Relaxed structures from a DFT study of B on Si's site next to C on Si's site in SiC (P63mc)

They can include metastable forms and reference structures, such as a clean host or a free molecule. Learned potentials proposed many of the starting structures, and made any amorphous part.

A periodic cell (BC201Si198, charge +1), relaxed in r2SCAN:
400
Lattice="15.3893 0 0 -7.6947 13.3275 0 0 0 20.1545" pbc="T T T"
Si 6.153 -0.001 -0.002
Si 9.232 -0.001 0.001
Si 12.313 -0.001 -0.001
Si -1.537 2.664 0
Si 1.54 2.663 0.002
Si 4.615 2.664 0.001
Si 7.693 2.664 0
Si 10.773 2.665 0
Si -3.078 5.331 -0.001
Si 0.001 5.33 0.002
Si 3.078 5.331 0.003
Si 6.155 5.331 0
Si -1.54 7.997 -0.001
Si 1.539 7.997 0.002
Si 4.617 7.998 0.001
Si -0.002 10.663 0.001
Si 3.078 10.662 0.001
C -1.537 2.662 1.892
C 1.54 2.66 1.896
C 4.615 2.661 1.894
C 7.693 2.662 1.891
C 10.772 2.663 1.89
C -3.078 5.329 1.89
C 0.001 5.328 1.893
C 3.078 5.329 1.894
C 6.155 5.328 1.891
C 9.233 5.329 1.888
C -1.54 7.996 1.892
C 1.538 7.996 1.893
C 4.617 7.997 1.892
C 7.694 7.993 1.885
C 10.772 7.994 1.885
C -3.079 10.66 1.888
C -0.003 10.662 1.894
C 3.077 10.661 1.893
C 6.154 10.663 1.888
C 9.232 10.66 1.886
C -7.695 13.326 1.889
C -4.617 13.324 1.889
C -1.542 13.325 1.892
C 1.537 13.326 1.893
C 4.618 13.325 1.892
Si 0.001 1.772 2.525
Si 3.078 1.77 2.527
Si 6.154 1.773 2.523
Si 9.233 1.775 2.52
Si 12.312 1.775 2.521
Si -1.539 4.439 2.521
Si 1.54 4.438 2.524
Si 4.616 4.438 2.523
Si 7.694 4.44 2.519
Si 10.772 4.44 2.518
Si -3.079 7.105 2.518
Si 0 7.106 2.52
Si 3.078 7.107 2.522
Si 6.155 7.106 2.519
Si 9.233 7.106 2.515
Si -4.617 9.769 2.512
Si -1.542 9.772 2.522
Si 1.537 9.774 2.523
Si 4.617 9.774 2.522
Si 7.69 9.77 2.51
Si -6.157 12.438 2.515
Si -3.08 12.435 2.521
Si -0.004 12.439 2.525
Si 3.077 12.439 2.522
Si 6.158 12.438 2.524
C 0.002 1.768 4.428
C 3.078 1.761 4.433
C 6.153 1.772 4.423
C 9.232 1.775 4.418
C 12.312 1.774 4.418
C -1.538 4.437 4.419
C 1.541 4.433 4.424
C 4.616 4.434 4.423
C 7.693 4.438 4.416
C 10.772 4.439 4.415
C -3.08 7.104 4.417
C 0 7.103 4.418
C 3.078 7.106 4.419
C 6.155 7.104 4.419
C 9.232 7.104 4.414
C -4.621 9.767 4.409
C -1.546 9.771 4.425
C 1.535 9.774 4.422
C 4.618 9.775 4.424
C 7.686 9.765 4.405
C -6.158 12.433 4.414
C -3.081 12.431 4.424
C -0.007 12.439 4.426
C 3.077 12.439 4.421
C 6.161 12.438 4.428
Si 9.231 -0.001 5.042
Si 12.312 -0.001 5.043
Si 7.694 2.661 5.039
Si 10.772 2.662 5.038
Si 13.851 2.659 5.042
Si 0.002 5.325 5.04
Si 3.078 5.327 5.041
Si 6.155 5.326 5.039
Si 9.233 5.325 5.035
Si 12.311 5.325 5.038
Si -1.54 7.99 5.038
Si 1.538 7.995 5.04
Si 4.617 7.996 5.04
Si 7.695 7.993 5.035
Si 10.769 7.991 5.034
Si -3.089 10.656 5.042
Si -0.007 10.662 5.045
Si 3.076 10.663 5.043
Si 6.16 10.662 5.046
Si 9.222 10.653 5.004
Si 6.146 -0.001 5.053
Si 1.541 2.654 5.051
Si 4.615 2.655 5.05
Si -7.687 13.321 5.059
Si -4.62 13.307 5.051
C 9.228 0 6.934
C 1.548 2.649 6.947
C 4.609 2.648 6.946
C -1.534 2.656 6.934
C 7.692 2.66 6.931
C 10.773 2.661 6.929
C 0.005 5.322 6.932
C 3.08 5.331 6.932
C 6.156 5.326 6.933
C 9.233 5.325 6.926
C 12.312 5.325 6.931
C -1.537 7.987 6.929
C 1.538 7.997 6.931
C 4.619 7.997 6.932
C 7.697 7.995 6.936
C 10.767 7.992 6.933
C 9.207 10.638 6.879
C -0.015 10.663 6.938
C 3.077 10.664 6.935
C 6.168 10.663 6.948
C 4.622 13.326 6.934
C 6.134 -0.001 6.954
C -3.102 10.649 6.952
C -7.673 13.314 6.971
C -4.625 13.284 6.964
Si 9.234 8.9 7.545
Si 1.572 0.874 7.609
Si 4.582 0.87 7.605
Si 7.684 0.884 7.565
Si 10.773 0.885 7.56
Si 13.863 0.877 7.567
Si 0.005 3.542 7.56
Si 6.154 3.546 7.559
Si 9.233 3.548 7.557
Si 12.314 3.546 7.558
Si 3.08 3.556 7.565
Si -1.536 6.209 7.557
Si 1.54 6.219 7.56
Si 4.619 6.22 7.559
Si 7.7 6.218 7.553
Si 10.77 6.214 7.554
Si -3.076 8.866 7.556
Si -0.002 8.883 7.559
Si 3.078 8.887 7.56
Si 6.156 8.883 7.561
Si -4.683 11.488 7.557
Si -1.563 11.548 7.567
Si 7.726 11.526 7.586
Si 1.532 11.551 7.561
Si 4.623 11.551 7.562
C 1.681 0.838 9.523
C 4.495 0.851 9.52
C 7.662 0.882 9.46
C 10.778 0.883 9.457
C 13.904 0.854 9.46
C 0.012 3.538 9.456
C 12.319 3.545 9.455
C 3.082 3.569 9.461
C 6.159 3.558 9.455
C 9.233 3.553 9.454
C -1.532 6.208 9.454
C 1.541 6.225 9.456
C 4.622 6.228 9.456
C 10.764 6.232 9.451
C 7.719 6.253 9.45
C -3.062 8.851 9.453
C 0.001 8.888 9.456
C 3.082 8.89 9.455
C 6.161 8.89 9.456
C 9.273 9.019 9.47
C -4.887 11.1 9.469
C -1.613 11.549 9.462
C 7.871 11.454 9.53
C 1.527 11.552 9.457
C 4.652 11.551 9.456
Si 6.1 0.005 10.096
Si 9.223 0.001 10.08
Si -1.524 2.65 10.082
Si 1.559 2.674 10.094
Si 4.609 2.683 10.092
Si 7.693 2.663 10.082
Si 10.775 2.662 10.08
Si -3.074 5.33 10.079
Si 0.011 5.326 10.082
Si 3.081 5.345 10.083
Si 6.158 5.349 10.082
Si 9.237 5.332 10.08
Si -4.605 8.012 10.088
Si -1.516 7.984 10.085
Si 1.543 8.003 10.08
Si 4.617 8.003 10.082
Si 7.689 8.039 10.092
Si -3.122 10.611 10.12
C -6.189 10.735 10.131
Si -0.024 10.664 10.081
Si 3.086 10.666 10.079
Si 6.198 10.657 10.092
Si -7.606 13.304 10.102
Si 4.637 13.325 10.081
B 3.09 0.414 10.23
C 3.087 0.031 11.817
C -6.162 10.673 11.759
C 0.001 0.01 11.967
C 6.159 0.008 11.97
C 9.233 0.004 11.967
C 12.315 0.004 11.966
C -1.536 2.668 11.967
C 1.542 2.677 11.972
C 4.623 2.681 11.972
C 7.697 2.671 11.968
C 10.774 2.668 11.967
C -3.077 5.334 11.965
C 0.003 5.334 11.968
C 3.081 5.34 11.969
C 6.162 5.342 11.966
C 9.236 5.335 11.965
C -4.614 7.998 11.961
C -1.536 7.999 11.968
C 1.54 8.002 11.967
C 4.619 8.003 11.967
C 7.702 8.008 11.961
C -3.083 10.666 11.973
C -0.006 10.668 11.966
C 3.078 10.668 11.965
C 6.153 10.669 11.966
Si -4.635 9.783 12.548
Si -6.138 12.46 12.507
Si 0.002 1.787 12.6
Si 3.082 1.796 12.589
Si 6.16 1.786 12.601
Si 9.235 1.78 12.6
Si 12.313 1.78 12.6
Si -1.537 4.445 12.598
Si 7.698 4.447 12.6
Si 10.775 4.444 12.599
Si 1.542 4.455 12.605
Si 4.621 4.457 12.604
Si -3.073 7.11 12.599
Si 0.004 7.112 12.602
Si 3.079 7.117 12.602
Si 6.156 7.118 12.598
Si 9.237 7.109 12.594
Si -1.537 9.776 12.602
Si 1.538 9.78 12.597
Si 4.615 9.78 12.599
Si 7.702 9.794 12.552
Si 0 12.444 12.599
Si 3.079 12.445 12.597
Si 6.157 12.446 12.596
Si -3.087 12.467 12.555
C -6.142 12.435 14.429
C 0.003 1.782 14.489
C 3.079 1.776 14.479
C 6.158 1.783 14.491
C 9.235 1.781 14.494
C 12.313 1.781 14.493
C -1.537 4.446 14.492
C 1.542 4.448 14.495
C 7.696 4.447 14.492
C 10.774 4.446 14.492
C 4.619 4.45 14.494
C -3.078 7.113 14.489
C 0.001 7.112 14.494
C 3.079 7.114 14.494
C 6.159 7.116 14.489
C 9.234 7.11 14.484
C -4.633 9.783 14.452
C -1.542 9.778 14.49
C 1.538 9.779 14.491
C 4.619 9.779 14.49
C 7.71 9.788 14.456
C -3.085 12.45 14.459
C -0.001 12.443 14.491
C 3.079 12.443 14.491
C 6.158 12.445 14.485
Si 0.009 -0.001 15.092
Si 3.078 -0.001 15.096
Si 6.152 0.004 15.106
Si 9.234 0.003 15.117
Si 12.313 0.004 15.115
Si -1.538 2.669 15.117
Si 1.54 2.669 15.114
Si 4.62 2.67 15.114
Si 7.697 2.669 15.118
Si 10.774 2.668 15.118
Si -3.077 5.334 15.117
Si 0 5.335 15.12
Si 3.08 5.337 15.121
Si 6.159 5.337 15.118
Si 9.235 5.334 15.115
Si -4.62 8.004 15.101
Si -1.539 8 15.117
Si 1.54 8.002 15.119
Si 4.619 8.003 15.117
Si 7.7 8.007 15.102
Si -6.153 10.673 15.094
Si -3.087 10.671 15.091
Si -0.001 10.667 15.117
Si 3.078 10.667 15.116
Si 6.162 10.668 15.103
C 0.007 -0.001 16.987
C 3.075 0.001 16.989
C 6.152 0.001 16.996
C 9.234 0.002 17.005
C 12.313 0.001 17.003
C -1.537 2.667 17.004
C 1.541 2.667 17.002
C 4.615 2.668 17.001
C 7.695 2.668 17.005
C 10.773 2.667 17.006
C -3.077 5.333 17.004
C 0.001 5.333 17.007
C 3.079 5.334 17.008
C 6.156 5.335 17.004
C 9.234 5.334 17.002
C -4.617 8.003 16.992
C -1.539 7.999 17.004
C 1.539 7.999 17.007
C 4.618 7.999 17.004
C 7.696 8.004 16.993
C -6.155 10.668 16.986
C -3.082 10.666 16.986
C -0.001 10.664 17.004
C 3.078 10.664 17.004
C 6.16 10.663 16.994
Si 1.54 0.889 17.629
Si 4.615 0.889 17.629
Si 7.693 0.889 17.633
Si 10.773 0.889 17.636
Si 13.854 0.888 17.629
Si 0.002 3.555 17.636
Si 3.078 3.556 17.637
Si 6.156 3.556 17.635
Si 9.234 3.556 17.636
Si 12.313 3.555 17.636
Si -1.538 6.222 17.637
Si 1.539 6.222 17.639
Si 4.617 6.223 17.638
Si 7.696 6.224 17.631
Si 10.773 6.224 17.63
Si -3.078 8.889 17.627
Si 0 8.887 17.637
Si 3.078 8.888 17.637
Si 6.157 8.888 17.631
Si 9.234 8.891 17.624
Si -4.618 11.553 17.625
Si -1.542 11.552 17.628
Si 1.539 11.552 17.637
Si 4.619 11.551 17.631
Si 7.697 11.553 17.626
C 1.539 0.888 19.527
C 4.615 0.888 19.527
C 7.693 0.887 19.53
C 10.773 0.887 19.532
C 13.853 0.887 19.527
C 0.002 3.553 19.533
C 3.078 3.554 19.533
C 6.154 3.554 19.532
C 9.233 3.554 19.531
C 12.313 3.553 19.532
C -1.538 6.22 19.533
C 1.539 6.22 19.534
C 4.617 6.221 19.533
C 7.694 6.221 19.527
C 10.773 6.221 19.527
C -3.078 8.887 19.525
C 0 8.886 19.533
C 3.078 8.886 19.533
C 6.156 8.886 19.528
C 9.233 8.887 19.522
C -4.617 11.551 19.523
C -1.541 11.55 19.526
C 1.538 11.55 19.533
C 4.617 11.55 19.528
C 7.695 11.551 19.524
Si -4.617 7.997 20.148
Si 7.695 7.997 20.148
Si -6.156 10.663 20.147
Si -3.079 10.662 20.15
Si 0 -0.001 20.151
Si 3.078 -0.001 20.151
Si 9.233 5.331 20.151
Si 6.155 10.663 20.151

A periodic cell (BC201Si198, net moment 1 μB), relaxed in r2SCAN:
400
Lattice="15.3893 0 0 -7.6947 13.3275 0 0 0 20.1545" pbc="T T T"
Si 6.153 -0.001 -0.001
Si 9.232 -0.001 0.001
Si 12.314 -0.001 -0.001
Si -1.537 2.664 0
Si 1.539 2.663 0.002
Si 4.615 2.664 0.001
Si 7.693 2.665 0
Si 10.773 2.665 0
Si -3.078 5.331 0
Si 0 5.331 0.002
Si 3.078 5.331 0.003
Si 6.155 5.331 0
Si 9.233 5.332 -0.002
Si -1.541 7.998 0
Si 1.538 7.997 0.002
Si 4.617 7.998 0.001
Si -0.002 10.663 0.001
Si 3.078 10.662 0.001
C 9.232 -0.001 1.892
C -1.537 2.662 1.892
C 1.539 2.661 1.894
C 4.615 2.662 1.893
C 7.693 2.663 1.891
C 10.772 2.664 1.89
C -3.078 5.33 1.891
C 0 5.329 1.893
C 3.077 5.329 1.894
C 6.154 5.33 1.891
C 9.233 5.33 1.889
C -1.541 7.996 1.892
C 1.538 7.997 1.893
C 4.617 7.997 1.892
C 7.694 7.994 1.886
C 10.771 7.995 1.886
C -3.08 10.661 1.888
C -0.003 10.662 1.893
C 3.077 10.662 1.892
C 6.155 10.663 1.888
C 9.232 10.66 1.887
C -7.694 13.326 1.889
C -4.617 13.325 1.889
C -1.542 13.326 1.891
C 4.618 13.326 1.891
Si 0.001 1.772 2.527
Si 3.077 1.771 2.528
Si 6.154 1.774 2.524
Si 9.232 1.776 2.522
Si 12.312 1.775 2.522
Si -1.539 4.44 2.523
Si 1.539 4.439 2.525
Si 4.616 4.439 2.525
Si 7.694 4.441 2.521
Si 10.772 4.441 2.521
Si -3.081 7.107 2.523
Si -0.001 7.107 2.523
Si 3.077 7.108 2.523
Si 6.156 7.107 2.522
Si 9.232 7.107 2.52
Si -4.617 9.771 2.517
Si -1.543 9.773 2.525
Si 1.537 9.774 2.524
Si 4.617 9.775 2.524
Si 7.691 9.771 2.516
Si -6.156 12.438 2.52
Si -3.08 12.436 2.524
Si -0.004 12.44 2.526
Si 3.077 12.439 2.523
Si 6.159 12.438 2.526
C 0.002 1.769 4.428
C 3.077 1.765 4.429
C 6.153 1.774 4.422
C 9.232 1.776 4.418
C 12.312 1.775 4.418
C -1.54 4.439 4.42
C 1.539 4.435 4.423
C 4.615 4.437 4.423
C 7.693 4.44 4.417
C 10.771 4.44 4.417
C -3.083 7.106 4.422
C -0.002 7.106 4.419
C 3.077 7.107 4.419
C 6.156 7.106 4.421
C 9.231 7.106 4.418
C -4.62 9.769 4.413
C -1.546 9.773 4.424
C 1.535 9.775 4.422
C 4.618 9.776 4.423
C 7.689 9.768 4.409
C -6.156 12.434 4.416
C -3.081 12.434 4.423
C -0.007 12.441 4.426
C 3.077 12.44 4.42
C 6.161 12.439 4.427
Si 9.231 0 5.044
Si 12.314 -0.001 5.044
Si 7.693 2.663 5.042
Si 10.772 2.663 5.04
Si 13.851 2.66 5.045
Si 0 5.327 5.042
Si 3.077 5.329 5.043
Si 6.154 5.328 5.043
Si 9.232 5.328 5.039
Si 12.31 5.328 5.042
Si -1.542 7.994 5.043
Si 1.537 7.997 5.042
Si 4.616 7.997 5.042
Si 7.695 7.996 5.045
Si 10.766 7.996 5.047
Si -0.007 10.663 5.047
Si 3.077 10.663 5.044
Si 6.161 10.662 5.049
Si 9.226 10.654 5.022
Si 6.146 0.001 5.055
Si 1.541 2.656 5.053
Si 4.614 2.658 5.052
Si -3.088 10.66 5.051
Si -7.685 13.321 5.062
Si -4.619 13.312 5.055
C 9.229 0.001 6.934
C 12.318 -0.001 6.933
C -1.535 2.657 6.935
C 1.546 2.653 6.946
C 4.61 2.653 6.945
C 7.692 2.662 6.931
C 10.773 2.662 6.93
C 0.001 5.325 6.932
C 3.077 5.332 6.932
C 6.155 5.328 6.933
C 9.232 5.328 6.928
C 12.309 5.328 6.933
C -1.542 7.992 6.932
C 1.536 7.998 6.931
C 4.616 7.997 6.931
C 7.698 7.998 6.941
C 10.762 7.999 6.944
C 9.218 10.647 6.891
C -3.099 10.658 6.949
C -0.013 10.665 6.938
C 3.078 10.665 6.935
C 6.167 10.662 6.946
C 6.136 0.003 6.953
C -7.672 13.315 6.969
C -4.622 13.295 6.954
Si 1.576 0.876 7.609
Si 4.579 0.873 7.604
Si 7.684 0.886 7.566
Si 10.775 0.885 7.561
Si 13.866 0.876 7.569
Si 0.006 3.545 7.562
Si 6.152 3.548 7.561
Si 12.314 3.548 7.561
Si 3.078 3.557 7.567
Si 9.233 3.55 7.559
Si -1.539 6.214 7.56
Si 1.538 6.22 7.561
Si 4.617 6.22 7.561
Si 7.696 6.22 7.56
Si 10.767 6.22 7.56
Si -3.082 8.879 7.568
Si -0.005 8.886 7.562
Si 3.077 8.886 7.561
Si 6.155 8.883 7.565
Si 9.227 8.912 7.58
Si -4.675 11.511 7.585
Si 4.626 11.55 7.563
Si 7.73 11.524 7.591
Si -1.562 11.551 7.57
Si 1.533 11.552 7.562
C 1.679 0.848 9.522
C 4.497 0.852 9.518
C 7.666 0.884 9.46
C 10.781 0.882 9.457
C 13.908 0.85 9.46
C 0.012 3.539 9.457
C 12.319 3.545 9.456
C 3.08 3.57 9.461
C 6.155 3.553 9.457
C 9.234 3.552 9.455
C -1.535 6.21 9.456
C 1.538 6.225 9.457
C 4.619 6.225 9.456
C 7.708 6.24 9.454
C 10.759 6.238 9.455
C -3.071 8.865 9.46
C -0.005 8.889 9.457
C 3.078 8.888 9.456
C 6.153 8.882 9.458
C 9.222 9.04 9.513
C -4.834 11.212 9.467
C 7.876 11.441 9.519
C 4.655 11.548 9.456
C -1.599 11.552 9.462
C 1.531 11.551 9.457
Si 6.101 0.003 10.091
Si 9.225 0 10.079
Si -1.522 2.645 10.079
Si 1.558 2.666 10.089
Si 4.607 2.673 10.088
Si 7.692 2.663 10.08
Si 10.776 2.661 10.078
Si -3.08 5.334 10.078
Si 0.006 5.325 10.08
Si 3.079 5.342 10.081
Si 6.159 5.342 10.079
Si 9.233 5.333 10.078
Si -4.63 8.029 10.083
Si -1.534 7.988 10.082
Si 1.537 8.003 10.079
Si 4.616 8.001 10.08
Si 7.698 8.03 10.086
Si -3.135 10.636 10.102
C 9.228 10.63 10.075
Si -0.024 10.667 10.079
Si 3.089 10.665 10.077
Si 6.21 10.651 10.084
Si -7.593 13.283 10.093
Si 4.642 13.321 10.078
B 3.089 0.382 10.218
C 3.088 0.036 11.823
C -6.151 10.658 11.751
C 0.006 0.004 11.963
C 6.159 0.008 11.969
C 9.234 0.003 11.967
C 12.318 0.001 11.965
C -1.534 2.664 11.966
C 1.541 2.678 11.972
C 4.621 2.68 11.972
C 7.696 2.669 11.968
C 10.775 2.665 11.967
C -3.078 5.332 11.966
C 0.001 5.334 11.968
C 3.079 5.339 11.97
C 6.159 5.338 11.967
C 9.235 5.332 11.966
C -4.616 7.994 11.963
C -1.538 7.999 11.968
C 1.538 8.001 11.967
C 4.617 8.001 11.967
C 7.695 7.998 11.965
C -3.081 10.667 11.969
C -0.005 10.667 11.965
C 3.08 10.666 11.965
C 6.158 10.664 11.963
Si -4.633 9.782 12.542
Si 7.714 9.787 12.543
Si -6.13 12.44 12.488
Si -3.091 12.463 12.55
Si 0.006 1.779 12.593
Si 3.081 1.788 12.583
Si 6.157 1.784 12.598
Si 9.235 1.779 12.598
Si 12.315 1.777 12.596
Si -1.537 4.443 12.595
Si 7.696 4.446 12.598
Si 10.774 4.443 12.597
Si 1.54 4.451 12.601
Si 4.619 4.453 12.6
Si -3.077 7.109 12.595
Si 0 7.112 12.599
Si 3.078 7.115 12.599
Si 6.156 7.115 12.597
Si 9.234 7.109 12.592
Si -1.542 9.778 12.596
Si 1.538 9.779 12.594
Si 4.62 9.777 12.594
Si -0.001 12.443 12.596
Si 3.081 12.443 12.594
Si 6.164 12.44 12.589
C -6.14 12.43 14.423
C 0.003 1.779 14.486
C 3.079 1.775 14.479
C 6.157 1.782 14.491
C 9.235 1.779 14.493
C 12.314 1.779 14.492
C -1.538 4.444 14.491
C 1.541 4.447 14.495
C 4.617 4.448 14.494
C 7.695 4.445 14.493
C 10.774 4.444 14.492
C -3.078 7.11 14.489
C 0 7.111 14.494
C 3.078 7.113 14.494
C 6.157 7.113 14.491
C 9.234 7.108 14.486
C -4.63 9.78 14.453
C -1.541 9.777 14.489
C 1.539 9.778 14.491
C 4.62 9.777 14.489
C 7.711 9.785 14.454
C -3.084 12.449 14.459
C 0 12.442 14.491
C 3.08 12.442 14.49
C 6.159 12.442 14.483
Si 6.151 0.002 15.103
Si 9.234 0.002 15.115
Si 12.315 0.001 15.112
Si -1.536 2.666 15.113
Si 1.541 2.667 15.11
Si 4.617 2.668 15.111
Si 7.696 2.668 15.116
Si 10.774 2.667 15.116
Si -3.077 5.333 15.114
Si 0 5.334 15.117
Si 3.079 5.336 15.118
Si 6.157 5.336 15.116
Si 9.235 5.333 15.114
Si -4.619 8.003 15.099
Si -1.54 8 15.114
Si 1.539 8.001 15.116
Si 4.618 8.001 15.115
Si 7.7 8.006 15.099
Si -6.151 10.67 15.089
Si -3.087 10.67 15.088
Si -0.001 10.665 15.114
Si 3.08 10.665 15.113
Si 6.165 10.665 15.098
Si -7.682 13.322 15.086
Si -4.618 13.324 15.091
C 3.075 0 16.987
C 6.153 0 16.996
C 9.234 0.001 17.004
C 12.314 0 17.001
C -1.537 2.666 17.003
C 1.541 2.667 17.001
C 4.615 2.667 17.001
C 7.695 2.667 17.005
C 10.774 2.666 17.005
C -3.077 5.332 17.004
C 0 5.333 17.006
C 3.078 5.334 17.007
C 6.156 5.334 17.005
C 9.234 5.333 17.003
C -4.617 8.002 16.992
C -1.539 7.998 17.003
C 1.539 7.999 17.006
C 4.617 7.999 17.005
C 7.696 8.002 16.993
C -6.155 10.667 16.986
C -3.082 10.665 16.986
C 0 10.663 17.003
C 3.078 10.663 17.003
C 6.16 10.662 16.993
C -7.687 13.325 16.985
Si 1.541 0.888 17.627
Si 4.614 0.888 17.627
Si 7.693 0.888 17.632
Si 10.774 0.888 17.635
Si 13.856 0.887 17.626
Si 0.002 3.555 17.635
Si 3.078 3.555 17.635
Si 6.155 3.555 17.635
Si 9.234 3.555 17.635
Si 12.313 3.554 17.635
Si -1.539 6.221 17.636
Si 1.539 6.222 17.638
Si 4.617 6.222 17.637
Si 7.695 6.224 17.63
Si 10.773 6.223 17.63
Si -3.079 8.889 17.627
Si -0.001 8.887 17.636
Si 3.078 8.887 17.636
Si 6.157 8.888 17.63
Si 9.234 8.89 17.624
Si -4.618 11.552 17.623
Si -1.542 11.551 17.627
Si 1.539 11.551 17.635
Si 4.62 11.55 17.63
Si 7.698 11.552 17.624
C 1.539 0.888 19.526
C 4.615 0.888 19.526
C 7.693 0.887 19.53
C 10.773 0.887 19.532
C 13.853 0.887 19.526
C 0.001 3.554 19.532
C 3.077 3.554 19.532
C 6.154 3.554 19.532
C 9.233 3.554 19.532
C 12.313 3.554 19.532
C -1.539 6.22 19.533
C 1.539 6.22 19.534
C 4.616 6.22 19.533
C 7.694 6.221 19.528
C 10.773 6.221 19.527
C -3.079 8.887 19.526
C -0.001 8.886 19.533
C 3.078 8.885 19.533
C 6.156 8.886 19.528
C 9.233 8.887 19.523
C 4.617 11.55 19.528
C -4.617 11.551 19.523
C -1.541 11.55 19.526
C 1.538 11.55 19.532
C 7.695 11.551 19.524
Si -4.618 7.998 20.15
Si -6.156 10.662 20.149
Si 0.001 -0.001 20.152
Si 3.077 -0.001 20.152
Si 7.695 7.997 20.15
Si -3.079 10.663 20.151
Si 6.156 10.663 20.152
